Calculated properties

Calculations on the vapor-phase ligand metathesis of ScHCl<sub>2</sub> with BH<sub>3</sub> giving ScH<sub>2</sub>Cl and BH<sub>2</sub>Cl with ωB97X-D3(BJ) yield a Sc-H distance (new bond in the first product) of 1.81 Å, a Sc-H Mayer bond order (new bond in the first product) of 0.96 and a Hirshfeld charge on the Sc in the first product of 0.72 e.